First-principles data

When HfTiO4 (P2_1/m, #11) is calculated with GGA-PBE, the lattice constant a is 6.046 Å, the lattice constant b is 3.634 Å, the lattice constant c is 6.973 Å, the density is 6.790 g/cm³, the mean distance to the nearest neighbour is 1.913 Å and the β of the conventional cell is 112.0 °. Measurements on HfTiO4 (Pbcn) find a density of 7.21 g/cm³.
When ZrOSe (P2_13, #198) is calculated with GGA-PBEsol, the computed band gap is 1.88 eV.
When CuAlC2O6 (R-3, #148) is calculated with HSE, the computed smallest direct gap is 3.460 eV.
We ran GGA-PBEsol on SrBaHfZrO6 (P4/mmm, #123) and found that its energy of formation is -3.45 eV/atom.